According to rev-vdW-DF2, an ordered monolayer of the phosphonic acid C18H39O3P (R-PO(OH)2 → RPO3H* + ½ H2, R = octadecyl) on bare Cu(111) (3.64 molecules per nm², 1 per cell) (remark: this kind of calculation missed its lab check; such tilts were far too large) has a cant angle of the chains from the surface normal of 52 °.